Calculated properties

We ran HSE06 on r²SCAN geometries on an O atom (bonded to 3 Ga; 2.93 Å from the defect) at an O vacancy holding two H (charge 0; as two H on metals; the missing O was bonded to 3 Ga; nearest metals Ga at 1.9 Å, Ga at 2.2 Å, Ga at 2.6 Å, Ga at 2.7 Å and Ga at 2.9 Å) in amorphous Ga<sub>2</sub>O<sub>3</sub> (a-Ga<sub>2</sub>O<sub>3</sub>) (remark: such values missed their lab check; a learned potential made the glass) and found that its ¹⁷O quadrupole coupling C_Q (eQV_zz/h) is 5.19 MHz.
We ran HSE06 on r²SCAN geometries on an O atom (bonded to 1 In and 2 Ga at 1.84 to 2.14 Å) in amorphous In-Ga-Zn-O (In:Ga:Zn = 1:4:1) (quenched sample no. 4, free of defects) (remark: such values missed their lab check; a learned potential made the glass) and found that its ¹⁷O quadrupole coupling C_Q (eQV_zz/h) is 3.39 MHz.
We ran DFT-r2SCAN on an O atom (bonded to 1 In, 1 Ga and 1 Zn at 1.85 to 2.07 Å) in amorphous In-Ga-Zn-O (In:Ga:Zn = 5:1:3) (quenched sample no. 6, free of defects) (remark: such values missed their lab check; a learned potential made the glass) and found that its ¹⁷O quadrupole coupling C_Q (eQV_zz/h) is 4.07 MHz and its quadrupolar asymmetry parameter η<sub>Q</sub> is 0.87.
We ran DFT-r2SCAN on an O atom (bonded to 3 In at 2.04 to 2.07 Å) in amorphous In-Ga-Zn-O (In:Ga:Zn = 1:2:1) (quenched sample no. 8, free of defects) (remark: such values missed their lab check; a learned potential made the glass) and found that its ¹⁷O quadrupole coupling C_Q (eQV_zz/h) is 3.78 MHz and its quadrupolar asymmetry parameter η<sub>Q</sub> is 0.14.
We ran LAK on r²SCAN geometries on an O atom (bonded to 3 Ga; to 4 Ga without the defect; 3.52 Å from the defect) at an O vacancy holding two H (charge +2; as one H on metal and a hydroxyl; the missing O was bonded to 3 Ga; nearest metals Ga at 1.6 Å, Ga at 2.6 Å, Ga at 3.0 Å, Ga at 3.3 Å and Ga at 3.3 Å) in amorphous Ga-Zn oxide (Ga:Zn = 5:1) (remark: such values missed their lab check; a learned potential made the glass) and found that its ¹⁷O quadrupole coupling C_Q (eQV_zz/h) is 4.03 MHz.
When an O atom (bonded to 1 Ga and 2 Zn; 1.83 Å from the defect) at interstitial H (charge +1; as a hydroxyl; nearest metals Zn at 2.3 Å, Zn at 2.5 Å, Zn at 2.5 Å, Zn at 2.6 Å and Ga at 2.8 Å) in amorphous In-Ga-Zn-O (In:Ga:Zn = 2:1:3) is calculated with DFT-r2SCAN (remark: such values missed their lab check; a learned potential made the glass), the ¹⁷O quadrupole coupling C_Q (eQV_zz/h) is 4.65 MHz and the quadrupolar asymmetry parameter η<sub>Q</sub> is 0.85.
We ran LAK on r²SCAN geometries on an O atom (bonded to 3 In and 1 Ga; 2.71 Å from the defect) at an O vacancy with one H 2.7 Å away (charge -1; as H on metal; the missing O was bonded to 4 In; the metals nearest to the vacant site are In at 1.9 Å, In at 2.3 Å, In at 2.6 Å, In at 2.7 Å and In at 2.8 Å) in amorphous In-Ga-Zn-O (In:Ga:Zn = 3:1:1) (remark: such values missed their lab check; a learned potential made the glass; it may ionize in a larger cell; metals trap two of the electrons, and in HSE06 such forms are almost never as stable as charge +1) and found that its ¹⁷O quadrupole coupling C_Q (eQV_zz/h) is -2.76 MHz.
When an O atom (bonded to 4 Zn; 2.66 Å from the defect) at an O vacancy with one H 2.5 Å away (charge -1; as H on metal; the missing O was bonded to 1 In and 3 Zn; the metals nearest to the vacant site are Zn at 1.5 Å, Zn at 1.7 Å, In at 2.1 Å, Zn at 2.1 Å and Zn at 3.1 Å) in a-In-Zn-O (cation ratio In:Zn = 1:3) is calculated with DFT-r2SCAN (remark: such values missed their lab check; a learned potential made the glass; it may ionize in a larger cell; metals trap two of the electrons, and in HSE06 such forms are almost never as stable as charge +1), the ¹⁷O quadrupole coupling C_Q (eQV_zz/h) is -1.26 MHz and the quadrupolar asymmetry parameter η<sub>Q</sub> is 0.82.
We ran HSE06 on r²SCAN geometries on an O atom (bonded to 1 In and 2 Ga; to 3 Ga without the defect; 2.63 Å from the defect) at an O vacancy holding one H (charge -1; as H on metal; the missing O was bonded to 1 In, 1 Ga and 1 Zn; nearest metals Zn at 1.7 Å, In at 1.9 Å, Ga at 2.3 Å, Ga at 2.6 Å and Ga at 3.1 Å) in amorphous InGaZnO<sub>4</sub> (a-InGaZnO<sub>4</sub>) (remark: such values missed their lab check; a learned potential made the glass; it may ionize in a larger cell; metals trap two of the electrons, and in HSE06 such forms are almost never as stable as charge +1) and found that its ¹⁷O quadrupole coupling C_Q (eQV_zz/h) is 5.72 MHz.
When an O atom (bonded to 3 In; 3.54 Å from the defect) at an O vacancy holding one H (charge +1; as H on metal; the missing O was bonded to 3 In and 1 Ga; nearest metals In at 2.1 Å, Ga at 2.2 Å, In at 2.2 Å, In at 2.5 Å and In at 3.4 Å) in a-In-Ga-O (cation ratio In:Ga = 3:1) is calculated with HSE06 on r²SCAN geometries (remark: such values missed their lab check; a learned potential made the glass), the ¹⁷O quadrupole coupling C_Q (eQV_zz/h) is 4.48 MHz.
We ran LAK on r²SCAN geometries on an O atom (bonded to 1 In and 2 Ga; 3.35 Å from the defect) at interstitial H (charge +1; as a hydroxyl; nearest metals Ga at 2.6 Å, In at 2.7 Å, In at 2.8 Å, In at 2.8 Å and Ga at 3.1 Å) in a-In-Ga-O (cation ratio In:Ga = 2:1) (remark: such values missed their lab check; a learned potential made the glass) and found that its ¹⁷O quadrupole coupling C_Q (eQV_zz/h) is 5.82 MHz.
We ran LAK on r²SCAN geometries on an O atom (bonded to 1 Ga and 2 Zn; 2.98 Å from the defect) at an O vacancy with one H 2.8 Å away (charge -1; as H on metal; the missing O was bonded to 1 Ga and 2 Zn; the metals nearest to the vacant site are Zn at 1.5 Å, Ga at 1.6 Å, Zn at 1.9 Å, Zn at 3.2 Å and Zn at 3.5 Å) in amorphous Ga-Zn oxide (Ga:Zn = 1:5) (remark: such values missed their lab check; a learned potential made the glass; metals trap two of the electrons, and in HSE06 such forms are almost never as stable as charge +1) and found that its ¹⁷O quadrupole coupling C_Q (eQV_zz/h) is 4.33 MHz.
When an O atom (of a hydroxyl; neighbours Ga at 1.88 Å (which has 4 O), Ga at 1.88 Å (4 O); H at 1.015 Å; 1.01 Å from the defect) at interstitial H (charge +1; as a hydroxyl; nearest metals Ga at 2.4 Å, Ga at 2.6 Å, Zn at 2.6 Å, Ga at 2.6 Å and Zn at 3.2 Å) in a-Ga-Zn-O (cation ratio Ga:Zn = 2:1) is calculated with HSE06 on r²SCAN geometries (remark: such values missed their lab check; a learned potential made the glass), the ¹⁷O quadrupole coupling C_Q (eQV_zz/h) is 6.90 MHz and the quadrupolar asymmetry parameter η<sub>Q</sub> is 0.34.
We ran HSE06 on r²SCAN geometries on an O atom (bonded to 1 In and 2 Ga at 1.82 to 2.14 Å) (the higher in coupling of 2 such) in amorphous In-Ga oxide (In:Ga = 1:5) (defect-free, quenched sample 6) (remark: such values missed their lab check; a learned potential made the glass) and found that its ¹⁷O quadrupole coupling C_Q (eQV_zz/h) is 6.48 MHz.
We ran HSE06 on r²SCAN geometries on an O atom (neighbours In at 2.04 Å (which has 5 O), In at 2.12 Å (6 O), In at 2.23 Å (6 O), Zn at 2.25 Å (5 O); 3.05 Å from the defect) at an O vacancy (charge +2; the missing O was bonded to 2 In, 1 Ga and 1 Zn; nearest metals In at 2.3 Å, Zn at 2.5 Å, Ga at 2.8 Å, In at 2.8 Å and Ga at 3.0 Å) in amorphous In-Ga-Zn-O (In:Ga:Zn = 1:1:2) (remark: such values missed their lab check; a learned potential made the glass) and found that its ¹⁷O quadrupole coupling C_Q (eQV_zz/h) is -4.00 MHz and its quadrupolar asymmetry parameter η<sub>Q</sub> is 0.56.
We ran DFT-r2SCAN on an O atom (bonded to 4 In; 2.88 Å from the defect) at an O vacancy (charge +2; the missing O was bonded to 2 In and 2 Zn; nearest metals Zn at 2.2 Å, In at 2.3 Å, In at 2.5 Å, Zn at 2.5 Å and In at 3.4 Å) in amorphous In-Ga-Zn oxide (In:Ga:Zn = 10:1:1) (remark: such values missed their lab check; a learned potential made the glass) and found that its ¹⁷O quadrupole coupling C_Q (eQV_zz/h) is 2.22 MHz and its quadrupolar asymmetry parameter η<sub>Q</sub> is 0.40.
We ran LAK on r²SCAN geometries on an O atom (bonded to 4 Zn; 2.97 Å from the defect) at interstitial H (charge +1; as a hydroxyl; nearest metals Zn at 2.5 Å, In at 2.6 Å, Zn at 2.6 Å, Zn at 2.6 Å and In at 3.0 Å) in amorphous In-Zn oxide (In:Zn = 1:2) (remark: such values missed their lab check; a learned potential made the glass; includes a lasting rearrangement of the glass) and found that its ¹⁷O quadrupole coupling C_Q (eQV_zz/h) is 1.19 MHz.
When an O atom (bonded to 1 Ga and 2 Zn at 1.82 to 1.92 Å) in amorphous Ga-Zn oxide (Ga:Zn = 1:2) (defect-free, quenched sample 4) is calculated with HSE06 on r²SCAN geometries (remark: such values missed their lab check; a learned potential made the glass), the ¹⁷O quadrupole coupling C_Q (eQV_zz/h) is 5.84 MHz.
When an O atom (bonded to 2 In and 2 Ga at 1.91 to 2.17 Å) in a-In-Ga-O (cation ratio In:Ga = 1:2) (quenched sample no. 4, free of defects) is calculated with HSE06 on r²SCAN geometries (remark: such values missed their lab check; a learned potential made the glass), the ¹⁷O quadrupole coupling C_Q (eQV_zz/h) is -1.66 MHz.
We ran HSE06 on r²SCAN geometries on an O atom (bonded to 3 In; 3.65 Å from the defect) at an O vacancy (charge 0; the missing O was bonded to 3 In; nearest metals In at 1.7 Å, In at 2.1 Å, In at 3.4 Å, In at 3.6 Å and In at 3.8 Å) in a-In-Zn-O (cation ratio In:Zn = 2:1) (remark: such values missed their lab check; a learned potential made the glass; it may ionize in a larger cell) and found that its ¹⁷O quadrupole coupling C_Q (eQV_zz/h) is 5.35 MHz.
We ran DFT-r2SCAN on an O atom (bonded to 3 In and 1 Zn; 2.84 Å from the defect) at an O vacancy (charge 0; the missing O was bonded to 2 In and 2 Zn; nearest metals Zn at 1.7 Å, In at 1.9 Å, In at 2.3 Å, Zn at 2.3 Å and Zn at 2.9 Å) in a-In-Zn-O (cation ratio In:Zn = 1:5) (remark: such values missed their lab check; a learned potential made the glass; it may ionize in a larger cell) and found that its ¹⁷O quadrupole coupling C_Q (eQV_zz/h) is 2.75 MHz and its quadrupolar asymmetry parameter η<sub>Q</sub> is 0.88.
When an O atom (bonded to 2 In and 2 Zn; 3.70 Å from the defect) at an O vacancy (charge +2; the missing O was bonded to 1 In, 1 Ga and 2 Zn; nearest metals Ga at 2.0 Å, Zn at 2.1 Å, Zn at 2.5 Å, In at 2.7 Å and Ga at 3.5 Å) in amorphous In-Ga-Zn-O (In:Ga:Zn = 1:3:2) is calculated with DFT-r2SCAN (remark: such values missed their lab check; a learned potential made the glass; includes a lasting rearrangement of the glass), the ¹⁷O quadrupole coupling C_Q (eQV_zz/h) is -1.98 MHz and the quadrupolar asymmetry parameter η<sub>Q</sub> is 0.72.
When an O atom (bonded to 2 Ga and 1 Zn; 1.97 Å from the defect) at an O vacancy (charge +2; the missing O was bonded to 1 Ga and 2 Zn; nearest metals Zn at 2.3 Å, Zn at 2.4 Å, Zn at 2.9 Å, Ga at 3.0 Å and Ga at 3.1 Å) in amorphous In-Ga-Zn oxide (In:Ga:Zn = 1:3:6) is calculated with LAK on r²SCAN geometries (remark: such values missed their lab check; a learned potential made the glass; includes a lasting rearrangement of the glass), the ¹⁷O quadrupole coupling C_Q (eQV_zz/h) is 3.65 MHz.
We ran HSE06 on r²SCAN geometries on an O atom (bonded to 2 Ga and 1 Zn; 2.73 Å from the defect) at an O vacancy holding one H (charge -1; as H on metal; the missing O was bonded to 2 Ga and 1 Zn; nearest metals Ga at 1.8 Å, Ga at 1.8 Å, Zn at 2.4 Å, Zn at 3.0 Å and Zn at 3.3 Å) in a-Ga-Zn-O (cation ratio Ga:Zn = 1:1) (remark: such values missed their lab check; a learned potential made the glass; metals trap two of the electrons) and found that its ¹⁷O quadrupole coupling C_Q (eQV_zz/h) is 4.92 MHz.
When an O atom (bonded to 1 In and 3 Ga; 3.21 Å from the defect) at an O vacancy (charge 0; the missing O was bonded to 1 In, 2 Ga and 1 Zn; nearest metals In at 1.6 Å, Ga at 1.7 Å, Ga at 2.3 Å, Zn at 2.8 Å and Ga at 3.4 Å) in amorphous In-Ga-Zn oxide (In:Ga:Zn = 2:3:1) is calculated with LAK on r²SCAN geometries (remark: such values missed their lab check; a learned potential made the glass), the ¹⁷O quadrupole coupling C_Q (eQV_zz/h) is 2.38 MHz.
We ran DFT-r2SCAN on an O atom (bonded to 3 In at 2.05 to 2.08 Å) in a-In-Ga-O (cation ratio In:Ga = 1:1) (quenched sample no. 5, free of defects) (remark: such values missed their lab check; a learned potential made the glass) and found that its ¹⁷O quadrupole coupling C_Q (eQV_zz/h) is 5.68 MHz and its quadrupolar asymmetry parameter η<sub>Q</sub> is 0.52.
When an O atom (bonded to 3 In; 3.96 Å from the defect) at interstitial H (charge -1; as H on metal; nearest metals In at 1.9 Å, In at 2.7 Å, In at 2.9 Å, In at 3.1 Å and In at 3.2 Å) in amorphous In<sub>2</sub>O<sub>3</sub> (a-In<sub>2</sub>O<sub>3</sub>) is calculated with LAK on r²SCAN geometries (remark: such values missed their lab check; a learned potential made the glass; usually not the lowest form at this charge), the ¹⁷O quadrupole coupling C_Q (eQV_zz/h) is 4.43 MHz.
We ran DFT-r2SCAN on an O atom (bonded to 3 In; to 4 In without the defect; 3.00 Å from the defect) at an O vacancy with one H 2.3 Å away (charge -1; as H on metal; the missing O was bonded to 2 In and 2 Ga; the metals nearest to the vacant site are In at 1.8 Å, Ga at 2.2 Å, In at 2.4 Å, Ga at 2.4 Å and In at 2.8 Å) in amorphous In-Ga-Zn oxide (In:Ga:Zn = 3:2:1) (remark: such values missed their lab check; a learned potential made the glass; metals trap two of the electrons, and in HSE06 such forms are almost never as stable as charge +1) and found that its ¹⁷O quadrupole coupling C_Q (eQV_zz/h) is 3.33 MHz and its quadrupolar asymmetry parameter η<sub>Q</sub> is 0.38.
When an O atom (bonded to 2 In and 2 Zn; 3.32 Å from the defect) at interstitial H (charge +1; as a hydroxyl; nearest metals Zn at 2.5 Å, In at 2.7 Å, Zn at 2.7 Å, In at 2.8 Å and In at 3.5 Å) in amorphous In-Ga-Zn oxide (In:Ga:Zn = 2:1:2) is calculated with LAK on r²SCAN geometries (remark: such values missed their lab check; a learned potential made the glass; includes a lasting rearrangement of the glass), the ¹⁷O quadrupole coupling C_Q (eQV_zz/h) is 1.19 MHz.
We ran HSE06 on r²SCAN geometries on an O atom (bonded to 4 In; 3.86 Å from the defect) at interstitial H (charge +1; as a hydroxyl; nearest metals Zn at 2.4 Å, In at 2.6 Å, Zn at 2.7 Å, In at 2.7 Å and In at 2.8 Å) in a-In-Zn-O (cation ratio In:Zn = 5:1) (remark: such values missed their lab check; a learned potential made the glass) and found that its ¹⁷O quadrupole coupling C_Q (eQV_zz/h) is 1.18 MHz.